clean Mo(110) surface, MoCl5 adsorbed on a full inhibitor layer of thiophene (bound by thiophene → C4H4S*; 2.6 per nm²), less one molecule per cell,, 1.54 nm² of surface per supercell / r²SCAN+rVV10 / shortest distance from the molecule's Cl to the surface's Mo: 2.52 Å / height of the precursor's Mo above the undisturbed layer's top heavy atom: 1.5 Å / net Bader charge of the adsorbed molecule: -1.48 e